Simulation summary

BaMnIrO6 [P312]; r2SCAN; antiferromagnetic transition temperature 234 K
orthorhombic NbCr2P (niobium chromium phosphide) [Cmcm, orthorhombic]; r2SCAN (remark: With all its spins parallel, the crystal lies 92 meV per spin above this order in r2SCAN, which is far less than in the model. So its spins don't follow the model, and none of these values can be relied on); antiferromagnetic transition temperature 577 K; magnetic transition temperature from mean-field theory (MFT) 980 K; TCW -952 K; magnon bandwidth W 324 meV; spin-wave velocity along the fastest direction 85 km/s